First-principles data

[r²SCAN+rVV10] non-crystalline Al2O3 with 7.2 surface OH groups per square nanometer, reaction O-H* + MoCl5 → O-MoCl4* + HCl at a full inhibitor layer of CF3C2H4SH (bound by CF3C2H4SH + OH* → C3H4SF3* + H2O; 2.7 per nm²), less one molecule per cell,, 1.11 nm² cell (remark: an unconfirmed saddle; one patch of a glass that a learned potential made; the slab has a lower form): reacting H-Cl distance at the transition state = 1.47 Å, reacting Mo-O distance at the transition state = 1.92 Å, reacting O-H distance at the transition state = 1.30 Å, reacting Mo-Cl distance at the transition state = 3.78 Å
[ωB97M-V//ωB97X-D3(BJ)] gaseous PO2F, name: fluorodioxophosphorus: change in the cation's energy on relaxing from the neutral's geometry = -0.36 eV, change in the anion's energy on relaxing from the neutral's geometry = -1.27 eV
[r²SCAN+rVV10//rev-vdW-DF2] dissociation of adsorbed CH3CH2OH into adsorbed CH3CH2O and H on Ru(0001) with 1.3 preadsorbed ethylbenzene molecules per nm², 1.59 nm² cell, PhEt: ethylbenzene (remark: not checked against measurements): reaction energy (each species adsorbed separately) = -0.74 eV
[HSE06 ΔSCF on r²SCAN geometries] amorphous ternary oxide containing indium and gallium in a mole ratio of 1 to 5, O atom (neighbours Ga at 1.85 Å (which has 4 O), Ga at 1.99 Å (5 O), In at 2.15 Å (6 O); 2.32 Å from the defect) at interstitial H (charge -1; as H on metal; nearest metals Ga at 1.6 Å, Ga at 2.0 Å, Ga at 2.4 Å, In at 3.1 Å and Ga at 3.2 Å) (remark: not checked against measurements; a learned potential made the glass; usually not the lowest form at this charge; without the cell's charged background, about 0.2 eV higher per unit of positive charge): core-level O 1s binding-energy shift (relative to its element's mean in the defect-free film) = -1.23 eV
[HSE06 ΔSCF on r²SCAN+rVV10 geometries] non-crystalline HfO2 carrying 6.7 OH per nm² of surface, O atom (in CHO2; bonded to C, and to Hf of the surface; one of 2 alike) of reacted HCOOH (split into CHO2 (on Hf) and H (on O)), coverage 0.84 per nm² (remark: its lab check passed, but had no case like this; one small patch, and a learned potential made the glass; other products may be lower): core-level O 1s binding energy (from the vacuum level of the adsorbate-free surface, calibrated to one measured line) = 536.28 eV, core-level O 1s binding-energy shift (relative to the substrate's own line) = 1.94 eV
[harmonic transition-state theory on optB88-vdW//rev-vdW-DF2] formation of AlCl2* and CH3CH(CH3)O* from Al(CH3CH(CH3)O)Cl2* on the Al-terminated γ-TiAl(110) slab (remark: the same calculation in rev-vdW-DF2 missed its lab check on barriers): log10 of the forward rate constant in s⁻¹ (200 °C) = 4.1, log10 of the forward rate constant in s⁻¹ (300 °C) = 5.7, log10 of the forward rate constant in s⁻¹ (400 °C) = 6.8, log10 of the backward rate constant in s⁻¹ (300 °C, per site at unit coverages) = 9.0, log10 of the reaction probability per collision from the gas (300 °C) = 0.0
[r²SCAN+rVV10] Al/o-HfO2/Al stack in short circuit ((001)-oriented Pca2_1 film, (111)-oriented metal), 8 cation planes thick, fcc Al strained to fit the film, abrupt single-domain model, polarization counted from cubic fluorite, at the interface that the polarization points away from (remark: not checked against measurements; the electrode is strained by up to 7.3%): distance from the film's outermost cations to the electrode's first plane = 3.12 Å, buckling of the electrode's first plane = 0.22 Å, Bader charge of the nearer half of the electrode = 3.83 e/nm², mean Bader charge of the film's outermost O = -1.46 e, greatest height of the film's O beyond its outermost cations = 1.23 Å
[B2GP-PLYP-D3(BJ)//ωB97X-D3(BJ)] O atom loss from gaseous BO(OH) to form B(OH) (remark: not checked against measurements): bond dissociation energy at 0 K = 7.72 eV
[DFT-PBEsol] layered hexagonal (held flat) Al0.67Sc0.33N with compensating vacancies on 2.08% of the cation sites and compensating vacancies on 2.08% of the N sites, stress-free, one quasi-random Al31Sc16N47 cell: lattice constant a = 3.437 Å, lattice constant c = 4.282 Å
[DFT-r2SCAN] B2 AuCd (Pm-3m) (remark: not checked against measurements; the lattice has imaginary phonons at 295 K in one or more functionals): product ρλ of resistivity and mean free path (constant mean free path) = 9.30 ×10⁻¹⁶ Ω m²
[PBE0-D3(BJ)//ωB97X-D3(BJ)] the gas-phase dissociation AsClBr → AsBr + Cl (remark: not checked against measurements): bond dissociation energy at 0 K = 3.18 eV
[DFT-HSE06] β-Ga2O3 (C2/m), N at an interstitial site (N_i), charge +2, spin 1/2, about C1 symmetry, nucleus: O with 1 N at 1.30 Å and 2 Ga at 1.99 to 2.17 Å, 1.3 Å from the atom with the most spin: net p spin on the atom (in its PAW sphere) = 0.108 electrons
[CCSD(T)//ωB97X-D3(BJ)] gas-phase dissociation SiMe(OH)2 → Si(OH)2 + CH3 (remark: not checked against measurements): bond dissociation energy at 0 K = 1.67 eV
[HSE06-D3(BJ)//r²SCAN+rVV10] amorphous SiO2 with a surface Si-CH3 density of 4.1 nm⁻², etch step (*O)3Si(CH3) + HF(g) + NH3(g) → (*O)2SiF(CH3) + *OH + NH3(g) (HF breaking the Si-O back bond, with NH3 as the proton's relay), at the Si that starts bonded to O at 1.62, O at 1.64, O at 1.67 and C at 1.85 Å, whose 1.62 Å bond breaks, 1.45 nm² cell (remark: r2SCAN+rVV10 missed its lab check on barriers; may include the release of crowding strain; one patch of a glass that a learned potential made; one site of one small amorphous model): activation barrier (from the adsorbed state) = 0.72 eV, transition-state energy (relative to the separated reactants) = -0.35 eV, reverse barrier (from the adsorbed products) = 0.25 eV
[RPBE on rescaled PBEsol geometries] NiAl (Pm-3m), [1-10] step on the (110) surface, unreconstructed, one layer high, from the vicinal (2 2 -1) surface with terraces 5.7 Å wide, second lowest-energy edge termination in PBEsol at midway chemical potentials, whose least coordinated atom is Ni with 7 neighbours, with 0.5 fewer Al atoms per period than the crystal and its terraces would have (remark: the same calculation in r2SCAN+rVV10 missed its lab check): step formation energy per period (chemical potentials midway between the pure elements' limits) = 736 meV, step formation energy per length (chemical potentials midway between the pure elements' limits) = 178.5 meV/Å, step formation energy per period (Ni-rich, at pure Ni's chemical potential) = 414 meV, step formation energy per period (Al-rich, at pure Al's chemical potential) = 1058 meV
[scalar-relativistic Hartree-Fock] pair of neutral Al and Br atoms in vacuum, lowest electronic state found, relative to the separate atoms (remark: not checked against measurements): interaction energy (1.8 Å apart) = -0.454 eV, interaction energy (2 Å apart) = -2.663 eV
[DFT-r2SCAN] interstitial Na in a-C:H (36 at.% H), charge 0, mean over cells' lowest sites (remark: the glass is a bond-switching model; charge or spin leaves the guest in some cells): Bader charge of Na = 0.88 e, net spin moment = 1 μB
[r²SCAN+rVV10] single Cu adatom on monolayer MoS2 under 1.5% of biaxial tension: distance to the nearest S atom (at its lowest site) = 2.22 Å, height above the clean surface's outermost atom (at its lowest site) = 1.18 Å, Bader charge (at its lowest site) = 0.49 e, magnitude of its Hirshfeld spin moment (at its lowest site) = 0.19 μB
[HSE06 on r²SCAN+rVV10 geometries] SnS-type phase of monolayer SnS, at -2% strain along the armchair axis with the other axis held, in a form with no polar shift, on the polar form's lattice (remark: not checked against measurements): energy relative to the polar form = 74.84 meV per 4-atom cell
[r²SCAN+rVV10] hydrogen-passivated silicon (110) surface outside the reaction site, reaction SiHCl3(g) → SiHCl2* + Cl* (dissociative adsorption; SiHCl2 goes to the Ge atom and Cl to the Si atom) at two bonded surface atoms (bare Si and bare Ge), 1.25 nm² cell (remark: this method missed its lab check on barriers): activation barrier (from the adsorbed state) = 0.27 eV, transition-state energy (relative to the separated reactants) = -0.09 eV, reverse barrier = 2.02 eV, overall barrier (largest rise from any state to a later one) = 0.27 eV
[ωB97M-V//ωB97X-D3(BJ)] gaseous Ru(EtCp)Me, name: (ethylcyclopentadienyl)(methyl)ruthenium: ground-state spin multiplicity = 1
[ωB97M-V/SMD//B3LYP-D4] GeCl3-OGeH3 (GeO2 cluster model) + F⁻ at TS1 of aqueous Ge-O bond cleavage, 3 further explicit waters, etchant at 1 mol/L, associative path; at this point: Ge-F forms: Ge-O Wiberg bond order (bond to the leaving group) = 0.85, intrinsic atomic orbital charge on the central Ge = 1.25 e, intrinsic atomic orbital charge on the leaving O = -0.91 e, Ge-F Wiberg bond order (forming bond) = 0.04
[one-shot HSE06 on r²SCAN+rVV10 orbitals and geometries] freestanding ZrO2 membrane with (011) faces and 8 cation layers, derived from the monoclinic P21/c polymorph, with 1 HF taken up on each face per 38 Å² cell (remark: not checked against measurements; sensitive to the arrangement of H; the k-mesh can miss a band edge): ionisation energy (mean of both faces) = 8.34 eV, electron affinity (mean of both faces) = 2.88 eV, theoretical band gap (counting any surface states) = 5.47 eV
[DFT (LDA)] polar orthorhombic (Pca21) HfO2 with Ba on 6.25% of the cation sites and compensating vacancies on 3.12% of the O sites, stress-free, one quasi-random Hf30Ba2O62 cell, lowest unconstrained path found for polarization reversal in 32 formula units (remark: not checked against measurements): switching barrier = 23.2 meV per formula unit
[r²SCAN+rVV10] Al:HfO2, tetragonal P42/nmc, 6.25% cation-site substitution with 1.56% compensating and 1.56% additional uncompensated O-site vacancies, stress-free, one quasi-random Hf30Al2O62 cell (remark: the tetragonal cell is distorted, and is tetragonal only on average; the cell is held, and may deform if free): mean Born effective charge of Al = 3.10 e, mean Born effective charge of Hf = 5.13 e, mean Born effective charge of O = -2.58 e
[harmonic transition-state theory on optB88-vdW//rev-vdW-DF2] formation of SiCl2I* and an adsorbed chlorine atom from SiCl3I* on silicon-terminated C49-type TiSi2(021) (Miller indices for a < c < b) (remark: the same calculation in rev-vdW-DF2 missed its lab check on barriers; the surface itself rearranges; a bond is so stretched that an adsorbate may be little more than its pieces): log10 of the backward rate constant in s⁻¹ (300 °C, per site at unit coverages) = -2.6
[ωB97M-V//ωB97X-D3(BJ)] the gas-phase dissociation SiCl4(PMe3) → SiCl4 + PMe3 (remark: not checked against measurements): bond dissociation energy at 0 K = 0.14 eV
[DFT (LDA)] perovskite SrTiO3 with 1 Sr replaced by La and 1 O by N in a supercell of 8 formula units, lowest arrangement found, stress-free, space group C2, pseudocubic axes a ≤ b ≤ c, single domain at 0 K and fixed strain (remark: the same calculation in r2SCAN+rVV10 missed its lab check; functionals disagree on whether it's polar; the cell is polar, so this may be a frozen ferroelectric's response; omits the quantum motion that keeps real SrTiO3 non-polar): mean static permittivity = 296, static permittivity along a = 233, static permittivity along b = 233, static permittivity along c = 424
[DFT-HSE06] interstitial H near the interface of HfO2/SiO2 on Si0.75Ge0.25(001) strained to Si, 0.6 Å into the amorphous SiO2 from interface 4, the lower (001) face of Si0.75Ge0.25 against SiO2, bonded to 2 Si at charge +1, bonded to 1 Si at charge -1 (remark: one site in one model; a lower state of another sort isn't counted; its depth differs with its charge; this method missed its lab check): effective correlation energy U (charge 0) = 0.71 eV
[DFT-r2SCAN] a-InGaZnO4 cooled at a rate of 270 × 10¹² K/s, In atom (bonded to 5 O at 2.02 to 2.23 Å), defect-free, quenched sample 6 (remark: such values missed their lab check, which had only other elements; a learned potential made the glass): quadrupole coupling C_Q of ¹¹⁵In = -283 MHz, field-gradient asymmetry η = 0.44
[r²SCAN+rVV10] pseudomorphic Au on Pt(111): biaxial misfit strain (positive if stretched) (against its own fcc (111)) = -4.3 %
[LDA on r²SCAN+rVV10 geometries] a free-standing (100) film of 8 cation layers cut from rock salt (Fm-3m) MgO, 2×2 cell, with 2 H2O taken up on each face per 35 Å² cell (remark: the same calculation in r2SCAN+rVV10 missed its lab check): surface energy (mean of both faces, relative to the crystal and free H2O at 0 K) = 0.27 J/m², energy change from the bare film (per H2O taken up, negative if favorable) = -1.008 eV